Calculated properties

With r²SCAN+rVV10, we obtain for polar orthorhombic (Pca21) ZrO2 with Y on 3.12% of the cation sites and Cl on 1.56% of the anion sites (stress-free, one quasi-random Zr31YO63Cl cell) (remark: not checked against measurements) a B_H of 202 GPa and a Hill average of the shear modulus, μ_H of 105 GPa.
With HSE06, we obtain for potassium replacing aluminum in ordered Sc0.125Al0.875N (space group Cm) (chemically ordered alloy, 2a site, 4 N neighbors, mean bond length 1.91 Å) (remark: the host's gap may be too narrow) a transition level ε(2+/+) measured from the VBM of 0.43 eV, a transition level ε(2+/+) measured down from the CBM of 4.92 eV, a transition level ε(+/0) measured from the VBM of 1.07 eV and a transition level ε(+/0) measured down from the CBM of 4.27 eV.
With harmonic transition-state theory on RPBE//rev-vdW-DF2, we obtain for Ni(TMEDA)Cl2* + AlI3* → Ni(TMEDA)Cl* + AlClI3* on Al-terminated NiAl(100) (tmeda: tetramethylethylenediamine) (remark: an adsorbate has partly split; the barrier may be far too high, as the path may not begin at the reactant's lowest pose; only an estimate, as no saddle converged; further bonds break past the saddle) a log10 of the reverse rate constant in s⁻¹ at 300 °C, per site at unit coverages of 9.7.
Calculations on an In vacancy with added 3 H near the interface of amorphous HfO2 on amorphous In2O3 (3.0 Å into the amorphous In2O3 from interface 1) with HISS (remark: one site in one model; includes a wider rearrangement of the stack; not checked against measurements) yield a −ΔE for the capture of 3 free H atoms, with q = +3 before and after capture of 13.44 eV, a −ΔE for the capture of 3 free H atoms, with q = +1 before and after capture of 12.33 eV, a −ΔE for the capture of 3 free H atoms, with q = 0 before and after capture of 13.23 eV and a binding energy against dissociation into 3 free H atoms (positive = bound), at E_F = E_C of amorphous In2O3 of 11.51 eV.
Calculations on a C atom (bonded to H and 2 C, and to Ir of the surface; C-C 1.48 to 1.52 Å, C-surface Ir 2.12 Å; one of 3 alike) of intact adsorbed CpH on bare Ir(111) (coverage 0.98 per nm²) with r²SCAN ΔSCF on r²SCAN+rVV10 geometries (remark: not checked against measurements) yield a core-level C 1s binding-energy shift (relative to C bonded to H and 2 C in gaseous CpH, a mean over 3 such atoms, after adding the adsorbate-free surface's work function) of -0.95 eV, an initial-state part of the C 1s shift (relative to C bonded to H and 2 C in gaseous CpH, a mean over 3 such atoms, after adding the adsorbate-free surface's work function) of 1.97 eV and a final-state (screening) part of the C 1s shift (relative to C bonded to H and 2 C in gaseous CpH, a mean over 3 such atoms, after adding the adsorbate-free surface's work function) of -2.92 eV.
With HSE06, we obtain for a substitutional gold dopant complexed with a substitutional antimony dopant in Si (charge 0, spin 1, about C3v symmetry, nucleus: Si with 4 Si at 2.36 Å, 5.9 Å from the atom with the most spin, mean of 6 alike) (remark: the ground state is unsure; the isotropic part lacks core polarization) a smallest-magnitude principal value of the ²⁹Si hyperfine tensor of -9.34 MHz, a ²⁹Si principal hyperfine coupling constant (intermediate in magnitude) of -9.64 MHz and a largest-magnitude principal value of the ²⁹Si hyperfine tensor of -16.3 MHz.
With RPBE//rev-vdW-DF2, we obtain for SiN(CH3)2* + H* → HN(CH3)2* + Si* on Si-terminated HfSi(210) (axes b < c < a) (remark: not checked against measurements) a ΔE_rxn (species adsorbed separately) of -0.36 eV.
With r²SCAN+rVV10 with HSE06 band edges, we obtain for nitrogen replacing tellurium in BiSbTe3 (space group P2/m) (ordered-alloy host, defect on the 2n position with 1 Sb and 2 Bi neighbours (mean distance 3.04 Å), pure elements as chemical-potential references, Δμ = 0) (remark: an unsure finite-size correction; not checked against measurements) a formation energy for E_F in the middle of the band gap of 2.30 eV and a defect charge state q (E_F at midgap) of -1 e.
With a collision-limit estimate on CCSD(T)//PBE0-D3(BJ), we obtain for the gas-phase reaction Hf(SiH3)4 → Hf(SiH3)3 + SiH3 (remark: not checked against measurements) an upper bound on log10(k∞/s⁻¹) at 400 °C of -1.2.
With r²SCAN+rVV10, we obtain for the band of the O-H stretch of weakly hydrogen-bonded OH bonded to In and Si (one mode per cell) at the reacting site after the step O-SiMe3* + InMe3 → O-InMe2* + SiMe4 (earlier: SiMe3(NMe2) binds at O-H and loses NMe2 as HNMe2) on α-cristobalite SiO2(101) surface with 4.9 single silanol groups per nm² (A_cell = 1.6 nm²) (remark: not checked against measurements; the product may have lower forms) an infrared band strength per cell for out-of-plane polarisation of 0.4 km/mol.
Calculations on aluminum replacing germanium in hexagonal GeO2 (N↑ − N↓ equivalent to 1 μB at q = 0 and 0 μB at q = -1) with r2SCAN (remark: from an extrapolated curve; such barriers missed their lab check, and real ones can be far lower) yield a classical hole trapping barrier from configuration-coordinate potential energy curves, defect charge -1 before capture of 0.05 eV and a Marcus barrier for hole capture in charge state -1 of 0.02 eV.
With harmonic transition-state theory on rev-vdW-DF2, we obtain for the reaction Co(iPr-amd)2* → Co(iPr-amd)* + iPr-amd* on Si-terminated CoSi2(111) precovered with 4.0 I per nm² (1.49 nm² cell, iPr-amd: N,N'-diisopropylacetamidinate) (remark: this method missed its lab check on clean surfaces' barriers; a lower path may have been missed; may be too fast, as any rise to the separated fragments isn't counted) a log10 k_fwd (s⁻¹) at 200 °C of -6.1, a log10 k_fwd (s⁻¹) at 300 °C of -3.2 and a log10 k_fwd (s⁻¹) at 400 °C of -1.2.
Calculations on an O atom (bonded to 3 Ga; 3.39 Å from the defect) at interstitial H (charge -1; as a hydroxyl; nearest metals Ga at 2.4 Å, Ga at 2.5 Å, Ga at 2.7 Å, Ga at 2.7 Å and Ga at 2.8 Å) in amorphous Ga2O3 with r2SCAN (remark: not checked against measurements; a learned potential made the glass; metals trap two of the electrons; without the cell's charged background, about 0.2 eV higher per unit of positive charge; with the core hole its sign may differ) yield an initial-state O 1s core-level binding energy shift relative to the O average in the defect-free film of -0.13 eV and an O 1s BE shift (initial state only, same atom, defective minus pristine) of 0.04 eV.
With TASK, we obtain for interstitial H near the nitrided SiO2/4H-SiC(11-20) interface (depth of 4.9 Å in amorphous SiO2 from interface 2, 1 O neighbor(s) in charge state +1, 1 Si neighbor(s) in charge state -1) (remark: one site in one model; its depth differs with its charge; the same calculation in HSE06 missed its lab check) an E(+1/-1) − E_V in terms of the 4H-SiC valence band edge of 1.77 eV.
With r²SCAN+rVV10 with PBEsol's Born charges and ε∞, we obtain for rutile TiO2 with 2 Ti replaced by Ga and 1 by Mo in a supercell of 16 formula units (energetically preferred among the configurations studied, no residual stress, space group No. 8 (Cm), a ≤ b (ideal rutile host axes), monodomain at 0 K with strain held fixed) (remark: this method missed its lab check; functionals disagree on whether it's polar; the cell is polar, so this may be a frozen ferroelectric's response; undoped rutile TiO2 comes out much too soft) a secant permittivity along c between ±1 MV/cm of 197, a ΔP_c at 1 MV/cm (E ∥ c, stiffer sense) of 15.56 μC cm⁻², a stored energy density at 1 MV/cm along c (stiffer field polarity) of 6.96 J/cm³, an electric polarisation induced by a 1 MV/cm field in the more polarisable sense of the c axis of 19.15 μC cm⁻² and a stored energy density at 1 MV/cm along c (softer field polarity) of 8.89 J/cm³.
With PBEsol on HSE06 geometries, we obtain for gallium replacing aluminum complexed with magnesium replacing aluminum in alpha-Al2O3 (space group R-3c) (charge +2, spin 3/2, about C1 symmetry, nucleus: Ga with 6 O at 1.87 to 2.08 Å, part of the defect, 4.92 Å from the atom with the most spin) a spin density integrated over the atom's Voronoi cell of 0.002 electrons.
Calculations on Bi on C's site in C (space group Fd-3m) (neutral, 1 unpaired electron) with HSE06 (partly with r²SCAN force constants) + T-matrix and Boltzmann transport (remark: the same calculation in r2SCAN missed its lab check; leaves out scattering by the defect's spin or reorientation; rough, as it's largely extrapolated to long waves; from a small supercell, whose images affect the defect strongly) yield a lattice thermal conductivity at 300 K for a defect concentration of 1 × 10²¹ cm⁻³ of 68.4 W/m-K.
With RPBE//r²SCAN+rVV10, we obtain for the reaction Al* + 3 F* + 2 Htfac(g) → Al vacancy + AlF(tfac)2(g) + 2 HF(g) (tfac = trifluoroacetylacetonate) at a top Al atom (originally bonded to 5 F) on α-AlF3(01-12) at its fivefold site (1.92 nm² cell) (remark: r2SCAN+rVV10 missed its lab check on which materials etch) a net reaction energy per atom removed of 2.79 eV.
With HSE06 ΔSCF, we obtain for an N atom (bonded to 4 Ga at 1.94 to 1.96 Å; 3.2 Å from the defect's centre; 3.5 Å into the GaN from the interface at the N face (000-1) of GaN) at an N vacancy (charge 0; spin moment 1 μB; 3.6 Å into the GaN from the interface at the N face (000-1) of GaN) in a stack of fully strained Al0.25Ga0.75N on (0001) GaN (remark: atoms' shifts narrowly missed their lab check; one small model of the interface; the alloy is an ordered stand-in; the mean of any spin-split line) an E_B(N 1s) − ⟨E_B⟩(N 1s inside defect-free GaN) of -0.15 eV.
Calculations on an ordered monolayer of the alkyne C8H6 (R-C≡CH → RCC* + ½ H2, R = phenyl) on Al(111) (clean surface) with r²SCAN+rVV10 on rev-vdW-DF2 geometries (remark: not checked against measurements; a thicker slab binds a little more weakly; a small difference, which magnifies errors) yield a reaction energy per additional molecule as coverage goes from 3.63 to 4.15 nm⁻² (negative if favourable) of -2.2 eV and a reaction energy per additional molecule as coverage goes from 4.15 to 4.84 nm⁻² (negative if favourable) of -0.3 eV.
Calculations on an O atom (bonded to 4 Zn; 2.96 Å from the defect) at an O vacancy holding one H (charge +1; as H on metal; the missing O was bonded to 2 In and 1 Zn; nearest metals Zn at 2.0 Å, In at 2.1 Å, In at 2.5 Å, Zn at 2.8 Å and Zn at 3.2 Å) in amorphous In-Zn oxide (In:Zn = 1:5) with r2SCAN (remark: not checked against measurements; a learned potential made the glass; without the cell's charged background, about 0.2 eV higher per unit of positive charge; with the core hole its sign may differ) yield an initial-state O 1s core-level binding energy shift relative to the O average in the defect-free film of -0.30 eV and an O 1s BE shift (initial state only, same atom, defective minus pristine) of 0.02 eV.
Calculations on gaseous SbH (name: antimony monohydride) with binary-encounter-Bethe (BEB) theory on G0W0 levels//ωB97X-D3(BJ) (remark: not checked against measurements) yield a peak position of the electron-impact ionization cross section of 47 eV.
With ωB97X-D3(BJ), we obtain for the gas-phase oxidative addition of SiHCl3 to MoCl4 to form MoH(SiCl3)Cl4 a first reactant's Hirshfeld charge on molybdenum of 0.61 e, a length of the silicon–hydrogen bond that reacts in the second reactant of 1.47 Å, a Mayer bond order of the reacting Si-H bond in the second reactant of 0.94 and a charge on the silicon centre in the second reactant by Hirshfeld partitioning of 0.35 e.
With r²SCAN with semicore states, we obtain for a Ga atom (bonded to 4 O at 1.79 to 1.88 Å) in amorphous In-Ga oxide (In:Ga = 1:1) (defect-free, quenched sample 8) (remark: such values missed their lab check; a learned potential made the glass) a C_Q (e²qQ/h) of ⁷¹Ga of -21.0 MHz.